Computed values

crystal	space group	case	theory	calculated band gap Eg [eV]
Se1 Te2	No. 160	biaxially strained by +1.2% in the (0001) plane	GW (G0W0 from r2SCAN)	0.59